Calculated properties

Q: What does r2SCAN give for Ba$_{2}$ZnP$_{2}$O$_{8}$ in C2/m?
A: The distance to the next valence band is 0.36 eV.

Task: estimate the r2SCAN result for Sb$_{2}$O$_{2}$Se in I4/mmm.
Answer: distance to the next valence band 0.43 eV